Computed values

With r2SCAN-L, we obtain for Ca1 Fe1 P2 Rh1 (No. 5) a calculated bandgap energy of 0.0 eV.
With DFT (PBEsol), we obtain for O8 S1 Se1 Te2 (No. 8) (remark: doubtful) an orientationally averaged effective hole mass (harmonic average) of 2.691 mₑ.